| Crystal | Method | Remark | log10 impurity diffusivity [cm^2/s] |
|---|---|---|---|
| Ta in Cu at 600 °C and −1.5 GPa | PBEsol barriers and modes in the five-frequency model | positive pressure is hydrostatic tension | -13.75 |
| Sb-doped Ag (dilute limit, −0.5 GPa, 415 °C) | PBEsol barriers and modes in the five-frequency model | positive pressure is hydrostatic tension | -13.68 |
| Tl-doped Cu (dilute limit, −0.5 GPa, 300 °C) | PBEsol barriers and modes in the five-frequency model | positive pressure is hydrostatic tension | -17.88 |
| Hf impurity in Rh at 780 °C | PBEsol barriers and modes in the five-frequency model | - | -20.01 |
| Sb-doped Cu (dilute limit, +1.5 GPa, 300 °C) | PBEsol barriers and modes in the five-frequency model | positive pressure is hydrostatic tension | -16.47 |
| Zr impurity in Al at 550 °C | PBEsol barriers and modes in the five-frequency model | - | -13.28 |